Simulation summary

Within DFT-PBE, tetragonal BaO₂ (No. 139) (under biaxial strain of +1% in the (110) plane) is found to have an energy difference ΔE with respect to the unstrained lattice of 1.053 meV per atom and an average in-plane stress (σ_xx + σ_yy)/2 (tensile > 0) of 1.214 GPa.

8H-ZnS (No. 186) (under biaxial strain of -1.2% in the (0001) plane) was studied in PET-OMat-S (machine-learned potential), where its energy difference ΔE with respect to the unstrained lattice equals 2.759 meV per atom and its average in-plane stress (σ_xx + σ_yy)/2 (tensile > 0) equals -1.834 GPa.

hexagonal Ti₆ZnSn (No. 187) (under biaxial strain of -1% in the (112̄0) plane) was studied in PET-OMAD-S (machine-learned potential), where its energy difference ΔE with respect to the unstrained lattice equals 1.657 meV per atom and its average in-plane stress (σ_xx + σ_yy)/2 (tensile > 0) equals -0.994 GPa.

InAl5N6 (P3m1) (-2.4% biaxial strain in the (0001) plane) was studied in DFT (LDA), where its energy difference ΔE with respect to the unstrained lattice equals 18.37 meV per atom and its average in-plane stress (σ_xx + σ_yy)/2 (tensile > 0) equals -11.03 GPa.